crystal, system, theory, remark, smallest-magnitude principal value of the ²⁷Al hyperfine tensor [MHz], ²⁷Al principal hyperfine constant Aii (middle in magnitude) [MHz], principal ²⁷Al hyperfine coupling of largest magnitude [MHz]
2H-AlN, "Li substituting for Al, charge +1, spin 3/2, about C3v symmetry, nucleus: Al with 4 N at 1.87 to 1.92 Å, 1.92 Å from the atom with the most spin, mean of 3 alike", HSE06 hybrid DFT, the isotropic part lacks core polarization, -6.78, -8.65, -8.76
alpha-Al₂O₃, "Zn substituting for Al neighboring Zn substituting for Al, charge 0, spin 1, about Ci symmetry, nucleus: Al with 6 O at 1.84 to 2.00 Å, 1.85 Å from the atom with the most spin, mean of 2 alike", HSE06 hybrid DFT, "HSE06, which gave the structure, may spread the hole too far; the isotropic part lacks core polarization", -9.04, -10.7, -11.0